Computed values

SnCuInAg (space group Pm, #6), +2.4% (001) biaxial strain, out-of-plane dimension fixed; PBEsol (remark: doubtful); elastic strain energy 8.251 meV atom⁻¹; mean in-plane normal stress in the tension-positive convention 3.914 GPa
Fe4BaKAs4 (space group C2/m, #12), +2.25% (100) biaxial strain, out-of-plane dimension fixed; MACE-MPA-0 (machine-learned potential); elastic strain energy 10.85 meV atom⁻¹; mean in-plane normal stress in the tension-positive convention 3.711 GPa
LaYO3 (lanthanum yttrium oxide) (space group P3m1, #156), -2.25% [1-100] uniaxial strain, lateral dimensions fixed; PBE; elastic strain energy 5.311 meV atom⁻¹; axial stress under uniaxial loading (tensile positive) -4.893 GPa
tetragonal LaOCl (space group P4/nmm), +3% biaxial strain in the (001) plane, other dimensions held; CHGNet 0.3.0+D3(BJ) (machine-learned potential); elastic strain energy 15.26 meV atom⁻¹; mean in-plane normal stress in the tension-positive convention 3.900 GPa